DFT results

Within PET-MAD-S 1.6 (machine-learned potential), Ti3TaZn2 (No. 164) is found to have a GH of 46.00 GPa, a VRH-averaged elastic modulus E of 122.2 GPa, an elastic modulus C11 of 185.4 GPa, an elastic modulus C12 of 95.86 GPa, an elastic modulus C13 of 79.56 GPa and an elastic modulus C33 of 185.2 GPa.
Within Stillinger-Weber (force field), Cd4HgTe5 (I-4m2) is found to have a GH of 18.74 GPa, a VRH-averaged elastic modulus E of 49.02 GPa, an elastic modulus C11 of 69.75 GPa, an elastic modulus C12 of 25.09 GPa, an elastic modulus C13 of 32.87 GPa and an elastic modulus C33 of 61.87 GPa.
Within PET-OMat-S (machine-learned potential), Zr2AuAg (Pmmm) (remark: doubtful: it relaxed to a cell whose proportions differ from the given one's by over 8%) is found to have a GH of 30.45 GPa, a VRH-averaged elastic modulus E of 83.44 GPa, a Hill-averaged Poisson ratio of 0.370, a polycrystalline longitudinal sound velocity of 3.813 km/s, a polycrystalline transverse sound velocity of 1.732 km/s and a θD from the mean sound velocity of 214.4 K.
Ta2PtAl3 (No. 194) was studied in SevenNet-l3i5 (machine-learned potential), where its GH equals 52.56 GPa, its VRH-averaged elastic modulus E equals 144.2 GPa, its elastic modulus C11 equals 249.6 GPa, its elastic modulus C12 equals 145.0 GPa, its elastic modulus C13 equals 148.4 GPa and its elastic modulus C33 equals 306.9 GPa.
CoPt7 (No. 225) was studied in SOGGA, where its GH equals 97.59 GPa, its VRH-averaged elastic modulus E equals 263.3 GPa, its elastic modulus C11 equals 388.1 GPa, its elastic modulus C12 equals 241.3 GPa, its elastic modulus C44 equals 118.1 GPa and its largest local spin magnetic moment μ_spin equals 2.072 μB.
Zr2WSi2 (No. 127) was studied in PET-OMat-S (machine-learned potential), where its GH equals 114.9 GPa, its VRH-averaged elastic modulus E equals 279.6 GPa, its elastic modulus C11 equals 332.4 GPa, its elastic modulus C12 equals 105.6 GPa, its elastic modulus C13 equals 92.29 GPa and its elastic modulus C33 equals 250.4 GPa.
Within DFT-PBEsol, caesium hexafluoroarsenate (No. 166) is found to have a GH of 4.62 GPa, a VRH-averaged elastic modulus E of 12.09 GPa, a Hill-averaged Poisson ratio of 0.310, a polycrystalline longitudinal sound velocity of 2.135 km/s and a polycrystalline transverse sound velocity of 1.121 km/s.
Sr3BAsO3 (No. 194) was studied in SevenNet-l3i5 (machine-learned potential), where its GH equals 32.83 GPa, its VRH-averaged elastic modulus E equals 82.31 GPa, its elastic modulus C11 equals 124.7 GPa, its elastic modulus C12 equals 44.77 GPa, its elastic modulus C13 equals 27.53 GPa and its elastic modulus C33 equals 74.04 GPa.
Within PET-OMAD-S (machine-learned potential), TiSiP2 (No. 6) is found to have a GH of 71.93 GPa, a VRH-averaged elastic modulus E of 181.3 GPa, a Hill-averaged Poisson ratio of 0.260, a polycrystalline longitudinal sound velocity of 7.507 km/s, a polycrystalline transverse sound velocity of 4.275 km/s and a θD from the mean sound velocity of 579.6 K.
Ca2Y4SO7 (No. 160) was studied in SevenNet-0 (machine-learned potential), where its GH equals 33.54 GPa, its VRH-averaged elastic modulus E equals 90.48 GPa, its elastic modulus C11 equals 153.2 GPa, its elastic modulus C12 equals 81.71 GPa, its elastic modulus C13 equals 63.34 GPa and its elastic modulus C33 equals 174.4 GPa.
Within PET-OMAD-S (machine-learned potential), Ir3PtGe4 (No. 123) is found to have a GH of 13.24 GPa, a VRH-averaged elastic modulus E of 38.80 GPa, an elastic modulus C11 of 257.6 GPa, an elastic modulus C12 of 145.7 GPa, an elastic modulus C13 of 159.5 GPa and an elastic modulus C33 of 252.1 GPa.
Fr2Na3I2Br3 (No. 12) was studied in DFT-PBEsol, where its GH equals 6.54 GPa, its VRH-averaged elastic modulus E equals 17.00 GPa, its Hill-averaged Poisson ratio equals 0.299, its polycrystalline longitudinal sound velocity equals 2.281 km/s and its polycrystalline transverse sound velocity equals 1.220 km/s.